First-principles data

crystal; theory; remark; result
fcc Cu(111)/hexagonal LaSeF(101̄2), lattice match 2; r²SCAN+rVV10; this method failed a lab check: work of separation; work of separation 1.08 J/m²
hexagonal CdS(101̄0)/tetragonal ThOS(001); r²SCAN+rVV10; -; "work of separation 0.527 J/m²; shortest film–substrate distance 2.67 angstrom; interfacial dipole energy 0.184 eV"
monoclinic TaAs₂(100)/tetragonal ZnGeP₂(110); r²SCAN+rVV10; this method failed a lab check: work of separation; work of separation 1.44 J/m²
hexagonal BN(0001)/cubic InP(111)B, lattice match 2; r²SCAN+rVV10; -; "work of separation 0.319 J/m²; shortest film–substrate distance 2.49 angstrom; interfacial dipole energy -1.11 eV"
tetragonal Fe₂B(101)/cubic ZrC(100); r²SCAN+rVV10; -; "work of separation 3.38 J/m²; shortest film–substrate distance 1.68 angstrom; Φ(Fe₂B) − Φ(ZrC) 0.105 eV"
bcc Mo(100)/cubic LaSe(100); r²SCAN+rVV10; -; "work of separation 2.32 J/m²; shortest film–substrate distance 2.82 angstrom; Φ(Mo) − Φ(LaSe) 1.70 eV"
rhombohedral HgIn(101̄4)/β′-NbRu(101), lattice match 2; r²SCAN+rVV10; -; "work of separation 2.45 J/m²; shortest film–substrate distance 2.80 angstrom; Φ(HgIn) − Φ(NbRu) -0.243 eV"
half-Heusler ZrCoBi(100)/cubic Si(100), lattice match 2; r²SCAN+rVV10; -; "work of separation 2.39 J/m²; shortest film–substrate distance 2.11 angstrom; interfacial dipole energy -1.08 eV"
rutile IrO₂(101)/trigonal SrGeTeO₆(112̄0); r²SCAN+rVV10; this method failed a lab check: work of separation; work of separation 1.64 J/m²
cubic ScPt₃(100)/cubic TiC(100); r²SCAN+rVV10; -; "work of separation 3.01 J/m²; shortest film–substrate distance 2.20 angstrom; Φ(ScPt₃) − Φ(TiC) 0.616 eV"
monoclinic Cu₂SiSe₃(010)/tetragonal BaTiO₃(110); r²SCAN+rVV10; -; "work of separation 1.37 J/m²; shortest film–substrate distance 1.65 angstrom; interfacial dipole energy 1.59 eV"
P63/mmc WS2(0001) on Pbcm TlF(001); r²SCAN+rVV10; -; "work of separation 0.352 J/m²; shortest film–substrate distance 3.39 angstrom; interfacial dipole energy -0.0610 eV"
fcc Pt(110)/orthorhombic Ge₂ON₂(110); r²SCAN+rVV10; this method failed a lab check: work of separation; work of separation 2.17 J/m²
tetragonal Fe₂B(001)/tetragonal CaMoO₄(001); r²SCAN+rVV10; this method failed a lab check: work of separation; work of separation 1.23 J/m²
rutile-structured GeO₂(100) with a Rh(001) overlayer; r²SCAN+rVV10; this method failed a lab check: a work of adhesion's change between two substrates; "work of separation 1.33 J/m²; work of adhesion (lesser of the work of separation and twice the metal surface energy) 1.33 J/m²; θc 125 °"
cubic Co₂MnSi(111)/fcc Cu(111), lattice match 2; r²SCAN+rVV10; -; "work of separation 3.59 J/m²; shortest film–substrate distance 2.23 angstrom; Φ(Co₂MnSi) − Φ(Cu) -1.29 eV"